DFT-HSE06 predicts that tetragonal Ru₂YGeSi (I4mm) has a DOS near E_F (about ±0.2 eV) of 0.366 states/eV per atom.